Simulation summary

barium copper titanium sulfide (BaCuTiS3) (space group Cmcm, no. 63) was studied in r2SCAN, where its electric field gradient V_zz at Ba equals 4.83 ×10²¹ V/m², its asymmetry parameter η of the Ba EFG tensor equals 0.40, its modulus of the barium nuclear quadrupole coupling e²Qq/h equals 27.5 MHz, its maximum barium nuclear quadrupole resonance (NQR) frequency equals 14.1 MHz, its electric field gradient V_zz at Cu equals 0.30 ×10²¹ V/m² and its asymmetry parameter η of the Cu EFG tensor equals 0.21.

Within r²SCAN+rVV10 shifted to the HSE06 gap, strontium lutetium copper telluride (SrLuCuTe3) (space group Cmcm, no. 63) is found to have a refractive index for 589 nm light polarised parallel to the a-axis of 3.27, an index of refraction for b-polarized light (589 nm) of 3.24 and a refractive index n_c at 589 nm of 3.26.

Within r²SCAN+rVV10, C15 RbBi2 is found to have a N(E_F) including spin-orbit coupling of 0.39 per eV per atom.

Rb3ClF2 (space group Immm, no. 71) was studied in r²SCAN+rVV10, where its atomic volume equals 27 A^3/atom.

In3NpBr7 (space group Cm) was studied in r²SCAN+U, where its E_form equals -1.1 eV per atom.

IrZn2Ga (space group P63/mmc) was studied in r2SCAN, where its (ρλ)_max (worst transport axis) equals 13.4 ×10⁻¹⁶ Ω m².

Within r²SCAN+rVV10, lithium scandium gallium bromide (Li2ScGaBr6) (space group R3, no. 146) is found to have a splitting of the top two valence bands of 1.14 eV.

Within r2SCAN, intermetallic CrRh4IrGa2 (space group P4/mmm, no. 123) is found to have an average Bader volume per Cr atom of 9.7 Å³, an average Bader volume per Rh atom of 15.3 Å³, an average Bader volume per Ir atom of 16.6 Å³ and an average Bader volume per Ga atom of 11.0 Å³.

Within r2SCAN, ZrFeSi2 (space group Cmce) is found to have a calculated E_gap of 0.0 eV.

Within r²SCAN+rVV10, rubidium sodium scandium chloride (RbNaSc2Cl8) (space group R-3, no. 148) is found to have an energy above hull (E_hull) of 118 meV/atom, an E_coh per atom of 4.07 eV per atom and a mass density of 2.35 g/cc.

intermetallic Ba2Pd2Cu (space group Immm, no. 71) was studied in r2SCAN, where its electric field gradient V_zz at Ba equals 8.22 ×10²¹ V/m², its asymmetry parameter η of the Ba EFG tensor equals 0.65, its modulus of the barium nuclear quadrupole coupling e²Qq/h equals 46.9 MHz, its maximum barium nuclear quadrupole resonance (NQR) frequency equals 25.1 MHz, its electric field gradient V_zz at Pd equals 12.8 ×10²¹ V/m² and its asymmetry parameter η of the Pd EFG tensor equals 0.68.

Within r2SCAN, CuSbOS (space group P4/nmm) is found to have an electron band mass of 0.31 mₑ.